Simulation summary

1. amorphous InGaZnO$_4$ generated with a cooling rate of 270 K/ps, O atom (bonded to 1 In, 1 Ga and 1 Zn at 1.81 to 2.16 Å), quenched, defect-free, sample ID 5: HSE06 on r²SCAN geometries (remark: such values missed their lab check; a learned potential made the glass; the sign means little, as η is near 1) ¹⁷O C_Q 4.28 MHz